{"formula": "Cd2HgS3 (cadmium mercury sulfide)", "sg": "Cmc2_1", "xc": "LDA", "remark": "doubtful: it includes the strain energy of another functional's geometry", "formation energy from the elements [eV atom⁻¹]": -0.52}
{"formula": "Al2B2N3As", "sg": "Cm", "xc": "PET-OMAD-S (machine-learned potential)", "formation energy from the elements [eV atom⁻¹]": -0.63}
{"formula": "Mg2HgZnSe4 (magnesium mercury zinc selenide)", "sg": "I-42m", "xc": "PBEsol", "formation energy from the elements [eV atom⁻¹]": -0.81}
{"formula": "Pb6Se5Te", "sg": "P-3m1", "xc": "MS0", "remark": "doubtful: it includes the strain energy of another functional's geometry", "formation energy from the elements [eV atom⁻¹]": -0.48}
{"formula": "Co3Ni2Si10 (cobalt nickel silicide)", "sg": "I4/mmm", "xc": "HSE06", "formation energy from the elements [eV atom⁻¹]": -0.39}
{"formula": "SrNiGeN", "sg": "P4/nmm", "xc": "PBEsol", "formation energy from the elements [eV atom⁻¹]": -0.63}
{"formula": "Ca6HfSe6S2", "sg": "I4/mmm", "xc": "r²SCAN", "formation energy from the elements [eV atom⁻¹]": -2.20}
{"formula": "Cr4AuGeC2", "sg": "P-6m2", "xc": "r²SCAN", "remark": "doubtful: it includes the strain energy of another functional's geometry", "formation energy from the elements [eV atom⁻¹]": 0.13}
{"formula": "Cs2UO4 (caesium uranate)", "sg": "I4/mmm", "observed": "formation enthalpy -1926.3 kJ/mol (298 K)", "xc": "r²SCAN", "formation energy from the elements [eV atom⁻¹]": -2.84}
{"formula": "Ti2Cr2AlC3", "sg": "P63/mmc", "xc": "r²SCAN", "remark": "doubtful: it includes the strain energy of another functional's geometry", "formation energy from the elements [eV atom⁻¹]": -0.58}
{"formula": "Ag-Al-Ga compound Ag12AlGa5", "sg": "P-62m", "xc": "HSE06", "formation energy from the elements [eV atom⁻¹]": -0.05}
{"formula": "KRbPt2F12 (potassium rubidium platinum fluoride)", "sg": "R-3m", "xc": "PET-MAD-S 1.6 (machine-learned potential)", "formation energy from the elements [eV atom⁻¹]": -1.94}
{"formula": "Li2MgTiO4 (lithium magnesium titanium oxide)", "sg": "I-4m2", "xc": "PBEsol", "formation energy from the elements [eV atom⁻¹]": -2.70}
{"formula": "zinc orthosilicate-V", "sg": "Imma", "observed": "Zn2SiO4 (R-3): formation enthalpy -1636.7 kJ/mol (298 K)", "xc": "optB88-vdW", "formation energy from the elements [eV atom⁻¹]": -2.29}
{"formula": "Cu-In compound Cu3In", "sg": "I4/mmm", "xc": "BEEF-vdW", "remark": "doubtful: it includes the strain energy of another functional's geometry", "formation energy from the elements [eV atom⁻¹]": 0.06}
{"formula": "La3Pd4Ga4", "sg": "Immm", "xc": "PBEsol", "formation energy from the elements [eV atom⁻¹]": -0.81}
{"formula": "Ir2Ag3PtNi2Al8", "sg": "Amm2", "xc": "PBEsol", "formation energy from the elements [eV atom⁻¹]": -0.52}
{"formula": "CoRh2S4 (cobalt rhodium sulfide)", "sg": "Fd-3m", "xc": "BLYP", "remark": "doubtful: it includes the strain energy of another functional's geometry", "formation energy from the elements [eV atom⁻¹]": -0.48}
{"formula": "Ag-Cu compound AgCu", "sg": "P4/nmm", "xc": "HSE06", "remark": "doubtful: it includes the strain energy of another functional's geometry", "formation energy from the elements [eV atom⁻¹]": 0.04}
{"formula": "TiCo2Ni3Al4", "sg": "P4mm", "xc": "TPSS", "formation energy from the elements [eV atom⁻¹]": -0.58}
{"formula": "Ca4InSb (calcium indium antimonide)", "sg": "P4/mmm", "xc": "PBEsol", "formation energy from the elements [eV atom⁻¹]": -0.60}
{"formula": "Zr4Cu3AuAlGa3", "sg": "R3m", "xc": "r²SCAN", "formation energy from the elements [eV atom⁻¹]": -0.48}
{"formula": "Ti-Co compound Ti5Co7", "sg": "P-3m1", "xc": "MACE-MPA-0 (machine-learned potential)", "formation energy from the elements [eV atom⁻¹]": -0.32}
{"formula": "RuAg6IrPd", "sg": "Imm2", "xc": "TM", "remark": "doubtful: it includes the strain energy of another functional's geometry", "formation energy from the elements [eV atom⁻¹]": 0.34}
{"formula": "Ru-Cu-Ir-Co compound Ru6CuIr2Co6", "sg": "Cm", "xc": "PET-OMat-S (machine-learned potential)", "remark": "not the ground state", "formation energy from the elements [eV atom⁻¹]": 0.17}
{"formula": "CaTa2O6 (calcium metatantalate)", "sg": "C2/m", "xc": "r2SCAN+D3(BJ)-ATM", "formation energy from the elements [eV atom⁻¹]": -3.26}
{"formula": "Sc-Pt-Ni-Ga compound ScPtNiGa", "sg": "P6_3mc", "xc": "r²SCAN", "formation energy from the elements [eV atom⁻¹]": -0.86}
{"formula": "Cu4Pd2Co8NiPt", "sg": "I4/mmm", "xc": "MACE-MPA-0 (machine-learned potential)", "formation energy from the elements [eV atom⁻¹]": 0.09}
{"formula": "Cu2SnS2Se", "sg": "Cmc2_1", "xc": "PET-OMat-S (machine-learned potential)", "formation energy from the elements [eV atom⁻¹]": -0.32}
{"formula": "Co7Ge3 (cobalt germanide)", "sg": "C2/m", "xc": "MACE-MPA-0 (machine-learned potential)", "formation energy from the elements [eV atom⁻¹]": -0.10}
{"formula": "Zr3Se (zirconium selenide)", "sg": "I-4", "xc": "rMS-RPBEl", "remark": "doubtful: it includes the strain energy of another functional's geometry", "formation energy from the elements [eV atom⁻¹]": -0.70}
{"formula": "FeNb2TeS5", "sg": "Cm", "xc": "rVV10", "formation energy from the elements [eV atom⁻¹]": -0.80}